Computed values

## amorphous In-Ga-Zn oxide (In:Ga:Zn = 5:1:6), In atom (bonded to 6 O; 3.47 Å from the defect) at an O vacancy (charge +2; the missing O was bonded to 2 In and 1 Zn; nearest metals Zn at 2.1 Å, In at 2.4 Å, In at 2.4 Å, Zn at 3.0 Å and In at 3.3 Å)
LAK on r²SCAN geometries results
remark: such values missed their lab check, which had only other elements; a learned potential made the glass; includes a lasting rearrangement of the glass
¹¹⁵In NMR quadrupolar coupling parameter C_Q: -298 MHz

## underdense amorphous InGaZnO4 of density 4.75 g/cm³, In atom (bonded to 6 O; 3.64 Å from the defect) at an O vacancy (charge 0; the missing O was bonded to 3 In and 1 Ga; nearest metals In at 2.0 Å, Ga at 2.0 Å, In at 2.2 Å, In at 2.5 Å and Zn at 3.5 Å)
r2SCAN meta-GGA results
remark: such values missed their lab check, which had only other elements; a learned potential made the glass
¹¹⁵In NMR quadrupolar coupling parameter C_Q: 255 MHz
electric-field-gradient (EFG) asymmetry η: 0.61

## a-InGaZnO (In:Ga:Zn = 10:1:1), In atom (bonded to 6 O at 2.08 to 2.46 Å), defect-free quenched configuration #3
HSE06 on r²SCAN geometries results
remark: such values missed their lab check, which had only other elements; a learned potential made the glass
¹¹⁵In NMR quadrupolar coupling parameter C_Q: -306 MHz

## non-crystalline In-Zn oxide of metal composition In:Zn = 1:1, In atom (bonded to 6 O; 3.43 Å from the defect) at interstitial H (charge -1; as H on metal; nearest metals Zn at 1.7 Å, In at 1.8 Å, Zn at 2.5 Å, In at 2.8 Å and Zn at 3.3 Å)
LAK on r²SCAN geometries results
remark: such values missed their lab check, which had only other elements; a learned potential made the glass; usually not the lowest form at this charge
¹¹⁵In NMR quadrupolar coupling parameter C_Q: -108 MHz

## a-InGaZnO (In:Ga:Zn = 5:1:3), In atom (bonded to 5 O at 2.03 to 2.27 Å), defect-free quenched configuration #4
r2SCAN meta-GGA results
remark: such values missed their lab check, which had only other elements; a learned potential made the glass
¹¹⁵In NMR quadrupolar coupling parameter C_Q: -211 MHz
electric-field-gradient (EFG) asymmetry η: 0.75

## a-InGaZnO (In:Ga:Zn = 4:2:3), In atom (bonded to 5 O; 3.81 Å from the defect) at an O vacancy holding one H (charge +1; as H on metal; the missing O was bonded to 3 In and 1 Zn; nearest metals In at 2.1 Å, In at 2.3 Å, Zn at 2.4 Å, In at 2.7 Å and Zn at 3.1 Å)
r2SCAN meta-GGA results
remark: such values missed their lab check, which had only other elements; a learned potential made the glass
¹¹⁵In NMR quadrupolar coupling parameter C_Q: -177 MHz
electric-field-gradient (EFG) asymmetry η: 0.88

## In2O3 in the amorphous phase, In atom (bonded to 5 O at 2.07 to 2.21 Å), defect-free quenched configuration #1
r2SCAN meta-GGA results
remark: such values missed their lab check, which had only other elements; a learned potential made the glass
¹¹⁵In NMR quadrupolar coupling parameter C_Q: 147 MHz
electric-field-gradient (EFG) asymmetry η: 0.19

## non-crystalline In-Ga oxide of metal composition In:Ga = 3:1, In atom (bonded to 5 O at 2.05 to 2.23 Å), defect-free quenched configuration #3
HSE06 on r²SCAN geometries results
remark: such values missed their lab check, which had only other elements; a learned potential made the glass
¹¹⁵In NMR quadrupolar coupling parameter C_Q: 180 MHz

## non-crystalline In-Ga oxide of metal composition In:Ga = 1:1, In atom (bonded to 5 O; to 6 O without the defect; 3.89 Å from the defect) at interstitial H (charge -1; as a hydroxyl; nearest metals Ga at 2.4 Å, In at 2.6 Å, In at 2.7 Å, Ga at 2.8 Å and Ga at 2.9 Å)
HSE06 on r²SCAN geometries results
remark: such values missed their lab check, which had only other elements; a learned potential made the glass; the structure isn't a minimum in HSE06; metals trap two of the electrons, and in HSE06 such forms are almost never as stable as charge +1; includes a lasting rearrangement of the glass
¹¹⁵In NMR quadrupolar coupling parameter C_Q: -119 MHz

## amorphous In-Ga-Zn oxide (In:Ga:Zn = 4:1:1), In atom (bonded to 5 O; to 6 O without the defect; 2.53 Å from the defect) at an O vacancy (charge +2; the missing O was bonded to 2 In, 1 Ga and 1 Zn; nearest metals Ga at 2.3 Å, In at 2.3 Å, In at 2.5 Å, Zn at 2.7 Å and In at 3.6 Å)
HSE06 on r²SCAN geometries results
remark: such values missed their lab check, which had only other elements; a learned potential made the glass; includes a lasting rearrangement of the glass
¹¹⁵In NMR quadrupolar coupling parameter C_Q: 178 MHz

## amorphous In-Zn oxide (In:Zn = 2:1), In atom (bonded to 6 O; 3.24 Å from the defect) at an O vacancy holding one H (charge +1; as H on metal; the missing O was bonded to 3 In; nearest metals In at 2.0 Å, In at 2.1 Å, In at 2.8 Å, In at 3.3 Å and In at 3.7 Å)
r2SCAN meta-GGA results
remark: such values missed their lab check, which had only other elements; a learned potential made the glass
¹¹⁵In NMR quadrupolar coupling parameter C_Q: -174 MHz
electric-field-gradient (EFG) asymmetry η: 0.37

## a-InGaZnO (In:Ga:Zn = 3:1:1), In atom (bonded to 6 O; 2.74 Å from the defect) at interstitial H (charge -1; as a hydroxyl; nearest metals In at 2.5 Å, In at 2.6 Å, In at 2.7 Å, Zn at 2.8 Å and In at 2.8 Å)
r2SCAN meta-GGA results
remark: such values missed their lab check, which had only other elements; a learned potential made the glass; metals trap two of the electrons, and in HSE06 such forms are almost never as stable as charge +1; includes a lasting rearrangement of the glass
¹¹⁵In NMR quadrupolar coupling parameter C_Q: 125 MHz
electric-field-gradient (EFG) asymmetry η: 0.81

## a-InGaZnO (In:Ga:Zn = 2:1:1), In atom (bonded to 6 O; 3.48 Å from the defect) at an O vacancy (charge +2; the missing O was bonded to 3 In and 1 Zn; nearest metals Zn at 2.1 Å, In at 2.2 Å, In at 2.8 Å, In at 2.9 Å and Ga at 3.1 Å)
r2SCAN meta-GGA results
remark: such values missed their lab check, which had only other elements; a learned potential made the glass; includes a lasting rearrangement of the glass
¹¹⁵In NMR quadrupolar coupling parameter C_Q: -148 MHz
electric-field-gradient (EFG) asymmetry η: 0.63

## amorphous In-Ga-Zn oxide (In:Ga:Zn = 1:1:2), In atom (bonded to 6 O; 2.24 Å from the defect) at an O vacancy (charge +2; the missing O was bonded to 3 In and 1 Zn; nearest metals In at 2.1 Å, In at 2.2 Å, Zn at 2.4 Å, In at 2.8 Å and Zn at 3.5 Å)
HSE06 on r²SCAN geometries results
remark: such values missed their lab check, which had only other elements; a learned potential made the glass; includes a lasting rearrangement of the glass
¹¹⁵In NMR quadrupolar coupling parameter C_Q: 274 MHz

## a-InGaZnO (In:Ga:Zn = 2:1:2), In atom (bonded to 6 O; 3.40 Å from the defect) at interstitial H (charge +1; as a hydroxyl; nearest metals Zn at 2.5 Å, Zn at 2.6 Å, In at 2.8 Å, Zn at 2.9 Å and Zn at 3.0 Å)
LAK on r²SCAN geometries results
remark: such values missed their lab check, which had only other elements; a learned potential made the glass
¹¹⁵In NMR quadrupolar coupling parameter C_Q: -161 MHz

## a-InGaZnO (In:Ga:Zn = 3:2:1), In atom (bonded to 6 O; 3.96 Å from the defect) at interstitial H (charge -1; as H on metal; nearest metals In at 1.9 Å, In at 2.0 Å, Ga at 2.8 Å, Ga at 3.0 Å and In at 3.5 Å)
LAK on r²SCAN geometries results
remark: such values missed their lab check, which had only other elements; a learned potential made the glass; the structure isn't a minimum in HSE06; usually not the lowest form at this charge
¹¹⁵In NMR quadrupolar coupling parameter C_Q: 215 MHz

## amorphous In-Ga-Zn oxide (In:Ga:Zn = 2:3:1), In atom (neighbours O at 2.06, 2.10, 2.14, 2.33 and 2.54 Å; nearest metal Ga at 3.12 Å; 3.83 Å from the defect) at an O vacancy (charge +2; the missing O was bonded to 2 In, 1 Ga and 1 Zn; nearest metals Ga at 1.7 Å, Zn at 2.1 Å, In at 2.4 Å, In at 2.5 Å and In at 3.5 Å)
r2SCAN meta-GGA results
remark: such values missed their lab check, which had only other elements; a learned potential made the glass; includes a lasting rearrangement of the glass
¹¹⁵In NMR quadrupolar coupling parameter C_Q: -320 MHz
electric-field-gradient (EFG) asymmetry η: 0.31

## a-InGaZnO (In:Ga:Zn = 1:3:6), In atom (bonded to 5 O; 2.67 Å from the defect) at an O vacancy holding two H (charge +2; as one H on metal and a hydroxyl; the missing O was bonded to 1 Ga and 3 Zn; nearest metals Ga at 1.8 Å, Zn at 2.1 Å, Zn at 2.3 Å, Zn at 2.8 Å and Zn at 3.3 Å)
LAK on r²SCAN geometries results
remark: such values missed their lab check, which had only other elements; a learned potential made the glass; the structure isn't a minimum in HSE06
¹¹⁵In NMR quadrupolar coupling parameter C_Q: 180 MHz

## a-InGaZnO (In:Ga:Zn = 3:1:2), In atom (bonded to 6 O; 3.26 Å from the defect) at interstitial H (charge -1; as H on metal; nearest metals Ga at 1.8 Å, In at 1.8 Å, Zn at 2.9 Å, In at 3.0 Å and In at 3.3 Å)
HSE06 on r²SCAN geometries results
remark: such values missed their lab check, which had only other elements; a learned potential made the glass; usually not the lowest form at this charge; the sign means little, as η is near 1
¹¹⁵In NMR quadrupolar coupling parameter C_Q: 354 MHz

## non-crystalline In-Ga oxide of metal composition In:Ga = 1:2, In atom (bonded to 5 O; 3.73 Å from the defect) at interstitial H (charge -1; as a hydroxyl; nearest metals In at 2.6 Å, In at 2.7 Å, Ga at 2.9 Å, Ga at 3.0 Å and Ga at 3.2 Å)
HSE06 on r²SCAN geometries results
remark: such values missed their lab check, which had only other elements; a learned potential made the glass; metals trap two of the electrons, and in HSE06 such forms are almost never as stable as charge +1; includes a lasting rearrangement of the glass
¹¹⁵In NMR quadrupolar coupling parameter C_Q: -171 MHz

## a-InGaZnO (In:Ga:Zn = 1:3:2), In atom (bonded to 6 O; 3.55 Å from the defect) at an O vacancy (charge +2; the missing O was bonded to 1 In and 2 Ga; nearest metals Ga at 2.2 Å, In at 2.6 Å, Ga at 3.0 Å, Zn at 3.4 Å and In at 3.5 Å)
r2SCAN meta-GGA results
remark: such values missed their lab check, which had only other elements; a learned potential made the glass; includes a lasting rearrangement of the glass
¹¹⁵In NMR quadrupolar coupling parameter C_Q: 125 MHz
electric-field-gradient (EFG) asymmetry η: 0.44

## non-crystalline In-Zn oxide of metal composition In:Zn = 1:3, In atom (bonded to 4 O; to 5 O without the defect; 2.45 Å from the defect) at an O vacancy (charge +2; the missing O was bonded to 4 In; nearest metals In at 2.2 Å, In at 2.5 Å, In at 2.6 Å, In at 2.6 Å and Zn at 2.9 Å)
LAK on r²SCAN geometries results
remark: such values missed their lab check, which had only other elements; a learned potential made the glass
¹¹⁵In NMR quadrupolar coupling parameter C_Q: 120 MHz

## amorphous In-Ga oxide (In:Ga = 1:5), In atom (bonded to 6 O at 2.12 to 2.26 Å), defect-free, quenched sample 2
HSE06 on r²SCAN geometries results
remark: such values missed their lab check, which had only other elements; a learned potential made the glass; the sign means little, as η is near 1
¹¹⁵In NMR quadrupolar coupling parameter C_Q: 102 MHz